Calculated properties

[a mean-field microkinetic model on rev-vdW-DF2 (worse than guessing on published processes)] thermal atomic layer deposition of Pt on Pt(111) from PtF₆ and Si₂H₆, with PtF₆ dosed first, doses: 10 Pa for 2 s then 100 Pa for 10 s, with 5 s purges (remark: this model missed its lab check; some by-products' volatility is assumed; saturation is unsure, as dense layers rebuild the surface; rests on which adsorbates are assumed to crowd each other; the precursor may go on decomposing, so the real window may end far lower; the film may be impure; by-products leave only because the model's crowding weakens their binding; the window has gaps; near this end, the outcome rests on a by-product's vapour pressure, which is very unsure): lower bound of the atomic layer deposition temperature window, scanned over 50–400 °C = 100 °C
[one-shot HSE06 on r2SCAN+rVV10 orbitals and geometries] free-standing (010) slab of polar orthorhombic (Pca21) Hf₀.₅Zr₀.₅O₂ with 6 cation layers, pristine surfaces, applied biaxial strain -3%, c-axis polarization, Hf and Zr occupying alternate cation planes (remark: not checked against measurements; it may have no barrier to the lower form; only metastable): surface energy (mean of both faces, relative to the equally strained crystal) = 1.80 J/m2, E − E_bulk(monoclinic P21/c, unstrained) = 616.9 meV per cation
[optB88-vdW//rev-vdW-DF2] CH₂CHCHCH₂-precovered Mo(110) (1.7 CH₂CHCHCH₂ per nm²) with adsorbed Mo(CH₂CHCHCH₂)₃, 1.75 nm² surface supercell (remark: the same calculation in rev-vdW-DF2 missed its lab check on clean surfaces): adsorption energy ΔE_ads (exothermic negative) = -3.58 eV
[B3LYP-D4/C-PCM] first intermediate in the aqueous cleavage of the Si-O bond of Si(OH)F2-OH by two HF, 3 further explicit waters, etchant at 1 mol/L, its parts already together, associative path; at this point: adduct: internuclear distance of the scissile Si–O bond to the leaving group = 1.675 Å
[PBEsol on HSE06 geometries] rutile titanium(IV) oxide (space group P4₂/mnm), Tc substitutional on Ti, charge +1, spin 1, about C2 symmetry, nucleus: O with 1 Tc at 1.90 Å and 2 Ti at 2.03 to 2.07 Å, 1.9 Å from the atom with the most spin, mean of 2 alike: isotropic ¹⁷O HFCC = 1.12 MHz, ¹⁷O anisotropic HFCC A_aniso (A∥ = A_iso + 2A_aniso) = -5.84 MHz, quadrupolar coupling constant χ of oxygen-17 = -1.38 MHz, Voronoi spin population of the atom = 0.055 electrons
[r2SCAN on HSE06 geometries] bixbyite In2O3 (space group Ia-3), Al on In's site next to Mg on In's site, charge 0, spin 1/2, on the In site with 6 O at a mean 2.18 Å and the In site with 6 O at a mean 2.19 Å, about C1 symmetry, nucleus: In with 6 O at 2.10 to 2.26 Å, 3.93 Å from the atom with the most spin (remark: a lower, rearranged state exists): C_Q(¹¹⁵In) = 129 MHz, Voronoi spin population of the atom = -0.001 electrons
[rev-vdW-DF2] reaction Al(N(CH3)2)3* → Al(N(CH3)2)2* + N(CH3)2* on Al-terminated θ-CuAl2(001) precovered with 2.2 dmap per nm², 1.83 nm² cell, dmap: 1-dimethylamino-2-propoxide (remark: this method missed its lab check on clean surfaces' barriers; the surface itself rearranges; the layer rearranges into a higher form than its reference, and a lower one may exist): transition-state energy relative to that on the clean surface, both referenced to the gas phase = 1.71 eV
[HSE06 hybrid DFT] m-hafnium(IV) oxide, interstitial Li atom complexed with a C substitutional on O, charge 0, spin 1/2, on the O site with 4 Hf at a mean 2.20 Å, about C1 symmetry, nucleus: O with 3 Hf at 2.07 to 2.17 Å and 1 Li at 2.08 Å, 2.79 Å from the atom with the most spin: isotropic ¹⁷O HFCC = -8.45 MHz, ¹⁷O anisotropic HFCC A_aniso (A∥ = A_iso + 2A_aniso) = -3.10 MHz, quadrupolar coupling constant χ of oxygen-17 = 1.32 MHz, η = 0.52, Voronoi spin population of the atom = 0.019 electrons, local s-channel spin population (PAW-sphere projection) = 0.001 electrons
[PBEsol on rescaled r2SCAN geometries (VASP)] InSb (space group F-43m), O on Sb's site at the intrinsic stacking fault on (111), charge +1, relative to its site in the bulk on the polar fault's lower-energy side (remark: not checked against measurements; the reference site may not be converged; uncertain by about 0.005 eV from the potential step across the fault): site energy at 0.5 Å from the fault center toward the anion face (hexagonal stacking) = -0.058 eV, segregation energy in a hexagonally stacked layer 3.3 Å from the fault centre towards the cation face = -0.041 eV
[RPBE ΔSCF on r2SCAN+rVV10 geometries] bare W(110), Br atom (bonded to 3 W of the surface; one of 2 alike) of reacted TiBr4 (split into Br2Ti (on W) and 2 × Br (on W)), coverage 0.88 per nm² (remark: not checked against measurements; other products may be lower): ΔBE(Br 3d5/2) vs. Br bonded to Ti in TiBr₄(g) (adsorbate-free surface work function Φ added) = -1.28 eV
[RPBE+D4] Ru substituting for Al at the coincidence interface of Al-terminated θ-CuAl2(001) with two sheets of graphene, one solute atom per 1.08 nm², matched at 3:20 surface cells, rotated by 15°, graphene strained by 3.5% and -0.4% (remark: not checked against measurements; an idealized interface, with no sites tried inside the graphene; its dispersion energy is unsure; its electronic state is unsure): lowest segregation energy, referenced to a substitutional site in bulk CuAl₂ (negative values favour segregation) = -0.11 eV
[LAK on r2SCAN geometries] amorphous oxide with a metal composition of In:Ga:Zn = 2:3:1, Zn atom (bonded to 4 O; to 5 O without the defect; 2.14 Å from the defect) at an O vacancy (charge +2; the missing O was bonded to 2 Ga and 1 Zn; nearest metals Ga at 2.0 Å, Zn at 2.1 Å, Zn at 2.7 Å, Ga at 3.2 Å and Ga at 3.2 Å) (remark: such values missed their lab check; a learned potential made the glass; includes a lasting rearrangement of the glass): ⁶⁷Zn quadrupolar coupling constant C_Q = -12.2 MHz
[DD-PBE0 on HSE06 geometries] alpha-aluminum(III) oxide (space group R-3c), Mg substitutional on Al complexed with a C substitutional on O, charge -1, spin 1, about C1 symmetry, nucleus: Mg with 5 O at 1.93 to 2.17 Å and 1 C at 2.20 Å, part of the defect, 2.2 Å from the atom with the most spin (remark: the isotropic part lacks core polarization): A_iso(²⁵Mg) = -6.49 MHz, b(²⁵Mg) = (A∥ − a)/2 = -1.32 MHz
[HSE06 on r2SCAN geometries] amorphous indium gallium oxide with an atomic In:Ga ratio of 2:1, O atom (bonded to 1 In and 2 Ga at 1.89 to 2.12 Å), quenched sample no. 3, free of defects (remark: such values missed their lab check; a learned potential made the glass): C_Q (e²qQ/h) of ¹⁷O = 5.60 MHz
[HSE06 hybrid DFT] hexagonal gallium mononitride, P substitutional on N complexed with a Fe substitutional on Ga, charge 0, spin 5/2, about C3v symmetry, nucleus: Ga with 4 N at 1.94 to 1.96 Å, 3.22 Å from the atom with the most spin, mean of 6 alike (remark: the isotropic part lacks core polarization): gallium-69 hyperfine parameter along the principal axis of weakest coupling = 6.11 MHz, intermediate-magnitude principal value of the ⁶⁹Ga hyperfine tensor = 6.77 MHz, principal value of A(⁶⁹Ga) with the greatest magnitude = 9.34 MHz
[TASK on r2SCAN+rVV10 geometries] carbon-doped 2H-WSe₂ (P63/mmc) at a doping level of 6.7×10²⁰ atoms/cm³ (2.08% Se-site substitution), neutral dopants periodically arranged in the layered bulk, cell fixed to the undoped r2SCAN+rVV10 one, spin-orbit interaction omitted (remark: not checked against measurements; one dopant per cell can't show mixed charge states): number of free carriers per dopant atom in the host bands = 0.00